LAK predicts that TiPtNiAl3 (Amm2) has a DOS within ~0.4 eV of E<sub>F</sub> of 0.484 states/eV per atom.

r2SCAN meta-GGA gives a neutral V<sub>C</sub> center in rock-salt CTa (Fm-3m) (supercell size: 32 atoms) a DOS within ~0.4 eV of E<sub>F</sub> of 0.303 states/eV per atom.

DFT-LDA predicts that Ti2MnFe9N3 (P-3m1) has a DOS within ~0.4 eV of E<sub>F</sub> of 1.002 states/eV per atom, a spin polarization near the Fermi level of 25.00 % and a largest single-site spin moment (m<sub>max</sub>) of 3.519 μ_B.

DFT (PBEsol) predicts that C<sub>3</sub>TaTiV (I4mm) has a DOS within ~0.4 eV of E<sub>F</sub> of 0.427 states/eV per atom.

rSCAN predicts that AgAu (R-3m) has a DOS within ~0.4 eV of E<sub>F</sub> of 0.267 states/eV per atom.

rev-vdW-DF2 predicts that a neutral Pd<sub>Si</sub> center (next to 2 Ni, 2 Pd and 5 Ru) in Ni<sub>3</sub>PdRu<sub>4</sub>Si<sub>4</sub> (Pm) (supercell size: 24 atoms) has a DOS within ~0.4 eV of E<sub>F</sub> of 0.814 states/eV per atom.

DFT (PBEsol) gives a Hf<sub>Sc</sub> center in Ga<sub>2</sub>Ge<sub>2</sub>ScZr (C2) (1 in every 6 substituted) a DOS within ~0.4 eV of E<sub>F</sub> of 0.412 states/eV per atom.

DFT-LDA predicts that a Bi<sub>Ti</sub> center (site 2 of 2) in HfN<sub>4</sub>Ti<sub>2</sub>Zr (I-4m2) (1 in every 8 substituted) has a DOS within ~0.4 eV of E<sub>F</sub> of 0.399 states/eV per atom.

DFT (PBEsol) predicts that a Ga<sub>Si</sub> center (next to 6 Mn and 3 Nb) in MnNbSi (P-62m) (doped with 11.1% gallium) has a DOS within ~0.4 eV of E<sub>F</sub> of 0.769 states/eV per atom, a spin polarization near the Fermi level of 13.62 %, a total spin magnetic moment of the cell of 4.803 μ_B and a largest single-site spin moment (m<sub>max</sub>) of 1.067 μ_B.

r2SCAN meta-GGA gives an Ag<sub>Cu</sub> center (8-fold site) in Cu<sub>2</sub>SeTe (Pmm2) (1 in every 16 substituted) a DOS within ~0.4 eV of E<sub>F</sub> of 0.421 states/eV per atom.

LAK gives MoN<sub>6</sub>W<sub>5</sub> (Pmm2) a DOS within ~0.4 eV of E<sub>F</sub> of 0.471 states/eV per atom.

DFT (PBEsol) predicts that Hg substituting for Si in Heusler Co2MnSi (Fm-3m) (1 in 8) has a DOS within ~0.4 eV of E<sub>F</sub> of 0.423 states/eV per atom, a total spin magnetic moment of the cell of 38 μ_B and a largest single-site spin moment (m<sub>max</sub>) of 2.879 μ_B.

optB86b-vdW gives a Ta<sub>Zr</sub> center in V<sub>2</sub>Zr (I4<sub>1</sub>/amd) (12.5% Ta doping, +2.4% biaxial strain in the (001) plane) a DOS within ~0.4 eV of E<sub>F</sub> of 1.686 states/eV per atom.

optB88-vdW gives Au5CuSn6 (P-3m1) a DOS within ~0.4 eV of E<sub>F</sub> of 0.352 states/eV per atom.

DFT-LDA gives Au3Ag3Sn2 (P-6m2) (remark: doubtful) a DOS within ~0.4 eV of E<sub>F</sub> of 0.279 states/eV per atom.

optB88-vdW predicts that a Sb<sub>Ta</sub> center in O<sub>4</sub>TaW (P-6m2) (1 in every 4 substituted) has a DOS within ~0.4 eV of E<sub>F</sub> of 0.211 states/eV per atom.

r2SCAN meta-GGA gives RuOs3 (Imm2) a DOS within ~0.4 eV of E<sub>F</sub> of 0.648 states/eV per atom.

r2SCAN meta-GGA predicts that CrS<sub>4</sub>Ta (P-6m2) has a DOS within ~0.4 eV of E<sub>F</sub> of 0.408 states/eV per atom.

DFT-LDA predicts that a neutral Nb<sub>Mo</sub> center in MoNbS<sub>2</sub>Se<sub>2</sub> (P-6m2) (supercell size: 24 atoms) (remark: doubtful) has a DOS within ~0.4 eV of E<sub>F</sub> of 0.523 states/eV per atom.

PBE+D3(BJ) gives a neutral Cu<sub>i</sub> center in SeTe<sub>3</sub>Zr<sub>2</sub> (P3m1) (supercell size: 24 atoms) a DOS within ~0.4 eV of E<sub>F</sub> of 0.343 states/eV per atom.

AM05 gives B2 AgSc a DOS within ~0.4 eV of E<sub>F</sub> of 0.981 states/eV per atom.

DFT-LDA gives AlMoSi (P3<sub>2</sub>12) a DOS within ~0.4 eV of E<sub>F</sub> of 0.443 states/eV per atom.

DFT (PBEsol) predicts that a Zr<sub>Ta</sub> center in Si<sub>2</sub>TaTi (R-3m) (doped with 14.3% zirconium) has a DOS within ~0.4 eV of E<sub>F</sub> of 0.533 states/eV per atom.

LAK gives AlLi<sub>4</sub>Sn<sub>3</sub>Sr<sub>4</sub> (P3m1) a DOS within ~0.4 eV of E<sub>F</sub> of 0.243 states/eV per atom.